Calculated properties

second intermediate in the aqueous cleavage of the Si-O bond of SiF3-OSn(OH)3 (a cluster model of a silicate of Sn) by F⁻, 3 further explicit waters, etchant at 1 mol/L, associative path; at this point: adduct / B3LYP-D4/C-PCM / length of the Si–O bond to the leaving group: 1.678 Å
first transition state of Si-O bond breaking in the wet etching of SiO$_{2}$ by aqueous H$_{2}$PO$_{4}$⁻ (cluster model Si(OSiH$_{3}$)(OH)$_{2}$-OH), 3 further explicit waters, etchant at 1 mol/L, associative path; at this point: Si-O forms / B3LYP-D4/C-PCM / length of the Si–O bond to the leaving group: 1.690 Å / imaginary frequency (absolute value): 121 cm-1 / length of the forming Si–O bond: 2.235 Å / ∠(incoming group···central atom–leaving group): 176 deg
the first transition state in the aqueous cleavage of the Si-O bond of Si(CH3)(OH)2-OSiH3 (a cluster model of a low-k organosilicate) by acid hydrolysis with H3O⁺, 4 further explicit waters, etchant at 1 mol/L, associative path; at this point: Si-O forms and 2 H transfers / B3LYP-D4/C-PCM / length of the Si–O bond to the leaving group: 1.845 Å / imaginary frequency (absolute value): 364 cm-1 / length of the forming Si–O bond: 1.964 Å / ∠(incoming group···central atom–leaving group): 175 deg
second transition state in the aqueous cleavage of the Si-O bond of Si(OSiH$_{3}$)$_{2}$(OH)-OH (a cluster model of SiO$_{2}$) by HF$_{2}$⁻ with NH$_{4}$⁺, 3 further explicit waters, etchant at 1 mol/L, its parts already together, associative path; at this point: H transfer / B3LYP-D4/C-PCM / length of the Si–O bond to the leaving group: 1.675 Å / imaginary frequency (absolute value): 564 cm-1
first-formed intermediate in the aqueous reaction of H$_{3}$PO$_{4}$ with the SiO$_{2}$ model cluster Si(OH)$_{2}$F-OSi(OH)$_{3}$ that cleaves the silicon–oxygen bond, 4 further explicit waters, etchant at 1 mol/L, associative path; at this point: adduct / B3LYP-D4/C-PCM / length of the Si–O bond to the leaving group: 1.652 Å
fifth transition state in the aqueous cleavage of the Si-O bond of SiF3-OSi(OH)3 (a cluster model of SiO2) by F⁻, 6 further explicit waters, etchant at 1 mol/L, associative path; at this point: Si-O breaks / B3LYP-D4/C-PCM / length of the Si–O bond to the leaving group: 2.490 Å / imaginary frequency (absolute value): 66 cm-1
aqueous first transition state of Si-O bond cleavage by anionic H$_{2}$F$_{3}$⁻ in Si(CH$_{3}$)$_{2}$(OH)-OSiH$_{3}$, an OSG low-k cluster model, 3 further explicit waters, etchant at 1 mol/L, associative path; at this point: Si-F forms / B3LYP-D4/C-PCM / length of the Si–O bond to the leaving group: 1.732 Å / imaginary frequency (absolute value): 139 cm-1 / length of the forming Si–F bond: 2.252 Å / ∠(incoming group···central atom–leaving group): 170 deg
the second transition state in the aqueous cleavage of the Si-O bond of Si(OH)2-O in the ring Si(OH)2O(SiH2O) (a cluster model of strained SiO2) by OH⁻ with N(CH3)4⁺, 3 further explicit waters, etchant at 1 mol/L, its parts already together, associative path; at this point: Si-O breaks / B3LYP-D4/C-PCM / length of the Si–O bond to the leaving group: 2.127 Å / imaginary frequency (absolute value): 159 cm-1